r2SCAN+U predicts that Ba2Y2Mn4O11 (space group Cmmm) has a formation energy of -2.80 eV per atom.

r2SCAN gives tetragonal Be2NiCo (space group P4/mmm) a shear modulus of 136 GPa and a Young's modulus of 335 GPa.

r2SCAN gives triclinic Re3PS3 (space group P-1) a bulk modulus of 62 GPa.

r2SCAN predicts that tetragonal PtUGe (space group I4_1md) (remark: the crystal is unstable) has an energy given off in reacting with ice of 2.34 eV per molecule.

PBE predicts that orthorhombic Si2ON2 (space group Pbca) has a shear modulus of 102 GPa and a Young's modulus of 255 GPa. When Si2ON2 (Cmc21) is measured, the shear modulus is 92 GPa (ceramic, hot-pressed) and the Young's modulus is 220 GPa (ceramic, hot-pressed).

r2SCAN+rVV10 gives trigonal Zr2Se3S (space group P-3m1) a formation energy of -1.62 eV per atom.

PBE predicts that rhombohedral PrCsSe2 (space group R-3m) (remark: 4f moments left out) has a magnetic moment of 0.00 μB per atom.

PBE gives hexagonal AgSmGe (space group P6_3mc) a volume of 22.3 Å³ per atom.

r2SCAN+rVV10 predicts that InTe (space group Fm-3m) has a density of 6.79 g/cm³, a cohesive energy of 2.97 eV/atom and a states at Fermi level of 0.445 per eV per atom. As measured, InTe (I4/mcm) has a density of 6.29 g/cm³ (298 K).

r2SCAN+U predicts that FeTiO3 (space group Cm) has a largest atomic moment of 3.45 μB, a magnetisation of 0.44 T and a lead of parallel spins over the best other order of -14 meV per magnetic atom. As measured, FeTiO3 (R-3) has an ordered moment of 4 μB (for Fe, approximate, neutron diffraction).

HSE06 predicts that orthorhombic RhZnF7 (space group Imma) has a computed band gap of 2.12 eV.

r2SCAN gives tetragonal CuFeMn (space group P4/nmm) a density of 7.59 g/cm³, a cohesive energy of 3.89 eV/atom and a states at Fermi level of 0.52 per eV per atom.

r2SCAN+rVV10 predicts that CsCl-type ZnRh has a volume of 13.2 Å³ per atom.

r2SCAN predicts that rhombohedral PtIr3YLa (space group R-3m) has a formation energy of -0.88 eV per atom.

r2SCAN gives tetragonal RhCoSrSi2 (space group I-4m2) a computed band gap of 0.00 eV.

r2SCAN gives orthorhombic InKAt4 (space group Pnna) a volume of 49.1 Å³ per atom.

PBE gives rhombohedral Li2IBr (space group R3) a shear modulus of 2.6 GPa and a Young's modulus of 7 GPa.

PBE gives tetragonal MnSr2O3Cl (space group P4/nmm) a density of 4.57 g/cm³, an energy above competing phases of 8 meV/atom, a cohesive energy of 4.96 eV/atom and a states at Fermi level of 0.16 per eV per atom.

r2SCAN gives cubic Ba3CsSiCl3 (space group Pm-3m) a volume of 37.0 Å³ per atom.

HSE06 gives monoclinic ZrCa2O4 (space group P2_1/c) a computed least direct gap of 5.71 eV.

r2SCAN gives InSBr (space group Pmn21) a volume of 30.8 Å³ per atom.

r2SCAN+U gives CsCrCl3 (space group I4/mcm) a density of 3.59 g/cm³ and an energy above competing phases of 16 meV/atom.

PBE predicts that B2 MgGd (space group Pm-3m) has a density of 5.34 g/cm³, an energy above competing phases of -27 meV/atom, a cohesive energy of 2.69 eV/atom and a states at Fermi level of 1.18 per eV per atom. Experiment gives MgGd (Pm-3m) a density of 5.442 g/cm³ (CsCl type, powder, 302 K, X-ray diffraction).

PBE gives Heusler Ni2LiGe (space group Fm-3m) a shear modulus of 42 GPa and a Young's modulus of 114 GPa.